Calculated properties

Calculations on the point defect Au(Pd) (site 1 of 3) in Pd4La2As3P [No. 115] (1 in 16) with r2SCAN+SOC yield a substitution energy of 0.75 eV.
With DFT-HSE06, we obtain for the point defect Sn(Ga) in GaRh2CaSi [No. 107] (1 in 5) a substitution energy of 0.45 eV.
With MACE-MPA-0+D3(BJ) (machine-learned potential), we obtain for MoSSe [No. 160] a volume of 18.9 Å³/atom.
With HISS, we obtain for the point defect v(Ge)^{0} in Ni3GeSi2 [No. 11] (24-atom cell) a density of states within about 0.4 eV of the Fermi level of 0.177 states/eV per atom.
With PET-MAD-S 1.6 (machine-learned potential), we obtain for the point defect Ge(i)^{0} in ordered Sn0.125Ge0.875 [No. 12] (32-atom cell, Ge-rich) a formation energy of 3.44 eV.
With DFT-PBEsol, we obtain for GaIn5P6(100) [No. 5] (18.5 Å film) an ionization potential of 5.15 eV.
Calculations on the (11-20) surface of Ti4GaC2Se [P-6m2] (6.3 Å film) with DFT-HSE06 yield a computed band gap of 0.00 eV.
Calculations on the (10-10) surface of Rb2NaP [P63/mmc] (9.1 Å film) with DFT-PBEsol yield an electron affinity of 2.21 eV.